clean β-Ga2O3(010), ordered monolayer of C6H6O (R-OH → RO* + H*, R = phenyl, H* on a surface anion), 1.46 molecules per nm², 1 per cell; rev-vdW-DF2 (remark: this kind of calculation missed its lab check; such tilts were far too large; includes a rearrangement of the surface); tail tilt angle θ from the surface normal 43 deg
clean molybdenum (110) surface, ordered monolayer of the alcohol C10H5F17O (R-OH → RO* + ½ H2, R = 1H,1H,2H,2H-perfluorodecyl), 2.86 molecules per nm², 1 per cell; rev-vdW-DF2 (remark: this kind of calculation missed its lab check; such tilts were far too large); tail tilt angle θ from the surface normal 48 deg
bare Re(0001), ordered monolayer of the phosphonic acid C12H27O3P (R-PO(OH)2 → RPO3H* + ½ H2, R = dodecyl), 3.81 molecules per nm², 1 per cell; rev-vdW-DF2 (remark: this kind of calculation missed its lab check; such tilts were far too large); tail tilt angle θ from the surface normal 49 deg
clean silver (111) surface, ordered monolayer of the sulfonic acid C18H38O3S (R-SO3H → RSO3* + ½ H2, R = octadecyl), 3.47 molecules per nm², 1 per cell; rev-vdW-DF2 (remark: this kind of calculation missed its lab check; such tilts were far too large); tail tilt angle θ from the surface normal 51 deg
hydroxylated rutile SnO2(110), with 4.7 terminal OH and 4.7 bridging OH per nm², ordered monolayer of the aminosilane C12H29NSi (O-H* + R-SiMe2(NMe2) → O-SiMe2R* + HNMe2, R = octyl), 2.33 molecules per nm², 1 per cell; rev-vdW-DF2 (remark: this kind of calculation missed its lab check; sensitive to the slab's thickness; such tilts were far too large); tail tilt angle θ from the surface normal 61 deg
α-Al2O3(1-102) (hydroxylated, terminal OH 4.1/nm², bridging OH 4.1/nm²), ordered monolayer of the aminosilane C12H29NSi (O-H* + R-SiMe2(NMe2) → O-SiMe2R* + HNMe2, R = octyl), 2.05 molecules per nm², 1 per cell; rev-vdW-DF2 (remark: this kind of calculation missed its lab check; such tilts were far too large); tail tilt angle θ from the surface normal 67 deg
clean nickel (111) surface, ordered monolayer of the carboxylic acid C12H24O2 (R-COOH → RCOO* + ½ H2, R = undecyl), 3.85 molecules per nm², 1 per cell; rev-vdW-DF2 (remark: this kind of calculation missed its lab check; such tilts were far too large); tail tilt angle θ from the surface normal 46 deg
clean platinum (111) surface, ordered monolayer of the sulfonic acid C10H5F17O3S (R-SO3H → RSO3* + ½ H2, R = 1H,1H,2H,2H-perfluorodecyl), 3 molecules per nm², 1 per cell; rev-vdW-DF2 (remark: this kind of calculation missed its lab check; such tilts were far too large); tail tilt angle θ from the surface normal 47 deg